Calculations on osmium dissolved at low concentration in C40 niobium disilicide with DFT-r2SCAN yield a heat of solution of Os on Nb's site of -0.34 eV, a heat of solution of Os on Nb's site at saturation of 1.10 eV, a change of volume by one atom of Os on Nb's site of -6.6 Å³ and a binding energy of Os on Nb's site with a vacancy of 0.67 eV.